Simulation summary

RPBE//rev-vdW-DF2 gives Al(CH<sub>3</sub>)Cl(a) → AlCl(a) + CH<sub>3</sub>(a) on the ruthenium (0001) surface (remark: this method puts whole depositions too far uphill) a reaction energy (each species adsorbed separately) of -0.19 eV.